compound, space group, method, maximum atom-resolved spin moment [μB]
copper cobalt chloride (Cu2CoCl4), I-42m, hybrid DFT (HSE06), 2.637